Simulation summary

[PBEsol+DMFT] Cu2MnSiSe4 [I-42m, no. 121]: maximum long-time d-shell magnetic moment in the paramagnetic phase = 4.805 μB, largest instantaneous d-electron local moment = 4.827 μB
[PBEsol+DMFT] TiWO3 [C2/m, no. 12], (1 0 0) face, 10.4 Å thick layer: maximum long-time d-shell magnetic moment in the paramagnetic phase = 0.408 μB, largest instantaneous d-electron local moment = 1.419 μB, mass enhancement m*/m = 1.333
[PBEsol+DMFT] Fe3C (triiron carbide) [Pnma, no. 62]: maximum long-time d-shell magnetic moment in the paramagnetic phase = 0.851 μB, largest instantaneous d-electron local moment = 1.969 μB, mass enhancement m*/m = 1.991
[PBEsol+DMFT] AlB2-type titanium diboride, Cr_Ti center, Cr doping level: 25%: maximum long-time d-shell magnetic moment in the paramagnetic phase = 0.643 μB, largest instantaneous d-electron local moment = 2.030 μB
[PBEsol+DMFT] FeAl6 [Cmcm, no. 63]: maximum long-time d-shell magnetic moment in the paramagnetic phase = 0.096 μB, largest instantaneous d-electron local moment = 1.631 μB
[PBEsol+DMFT] beta-LiPb [Pm-3m, no. 221], Ni_Li center, Ni doping level: 25%: maximum long-time d-shell magnetic moment in the paramagnetic phase = 0.083 μB, largest instantaneous d-electron local moment = 0.938 μB
[PBEsol+DMFT] Ti2PdCu2Zn2 [R-3m, no. 166], (10-11) face, 3.6 Å thick layer: maximum long-time d-shell magnetic moment in the paramagnetic phase = 0.825 μB, largest instantaneous d-electron local moment = 1.863 μB, mass enhancement m*/m = 1.699
[PBEsol+DMFT] InMnGaF6 [P312, no. 149]: maximum long-time d-shell magnetic moment in the paramagnetic phase = 4.921 μB, largest instantaneous d-electron local moment = 4.928 μB
[PBEsol+DMFT] TaV2MoO6 [P1, no. 1]: maximum long-time d-shell magnetic moment in the paramagnetic phase = 2.763 μB, largest instantaneous d-electron local moment = 2.894 μB
[PBEsol+DMFT] YRuPO [P4/nmm, no. 129]: maximum long-time d-shell magnetic moment in the paramagnetic phase = 0.067 μB, largest instantaneous d-electron local moment = 1.441 μB
[PBEsol+DMFT] CaMnRuSi2 [I-4m2], Al substituting for Si, 1 in 10: maximum long-time d-shell magnetic moment in the paramagnetic phase = 2.742 μB, largest instantaneous d-electron local moment = 3.079 μB
[PBEsol+DMFT] Ta2CrFe3 [R-3m, no. 166], V_Cr^{×} center, calculated in a cell of 24 atoms: maximum long-time d-shell magnetic moment in the paramagnetic phase = 0.930 μB, largest instantaneous d-electron local moment = 2.093 μB
[PBEsol+DMFT] Nb4NiP [P4/mcc, no. 124]: maximum long-time d-shell magnetic moment in the paramagnetic phase = 0.055 μB, largest instantaneous d-electron local moment = 1.742 μB, mass enhancement m*/m = 1.138
[PBEsol+DMFT] Hf4Co7Ge6 [Im-3m, no. 229]: maximum long-time d-shell magnetic moment in the paramagnetic phase = 0.157 μB, largest instantaneous d-electron local moment = 1.421 μB
[PBEsol+DMFT] Cu2InFeSe4 [I-42m], (100) surface, 8.5 Å film: maximum long-time d-shell magnetic moment in the paramagnetic phase = 3.060 μB, largest instantaneous d-electron local moment = 3.194 μB
[PBEsol+DMFT] Ir3Co4 [I4/mmm, no. 139], (0 0 1) face, 12.2 Å thick layer: maximum long-time d-shell magnetic moment in the paramagnetic phase = 1.007 μB, largest instantaneous d-electron local moment = 1.710 μB, mass enhancement m*/m = 2.197